Simulation summary

Formula; Symmetry; Case; Theory; Result
ordered W₀.₅Mo₀.₅O₂; Cmmm; -2.25% uniaxial strain along [001]; r²SCAN; "density of electronic states g(E) within roughly 0.2 eV on either side of the Fermi level 0.257 states/eV per atom; intraband plasma frequency ωp (isotropic average) 4.003 eV; orientation-averaged ρλ product 17.33 10⁻¹⁶ Ω m²; uniaxial stress (+ tensile, − compressive) -10.36 GPa"
AlRh₂CaSi; I4mm; at 5 GPa; GGA-PBEsol; density of electronic states g(E) within roughly 0.2 eV on either side of the Fermi level 0.422 states/eV per atom